DFT results

[DFT-r2SCAN] diffusion of Au through the fcc Rh lattice (remark: this method missed its lab check): migration barrier of the pair of substitutional Au and a vacancy on Rh sites = 1.88 eV